First-principles data

Ag2AlF5 (space group Immm) by PET-MAD-S 1.6 (machine-learned potential) → formation energy per atom -2.6 eV atom⁻¹
Sr2Au2Bi(110) surface (space group Cmmm), 13.5 Å thick film by r2SCAN+SOC → E_surf 0.8 J m⁻²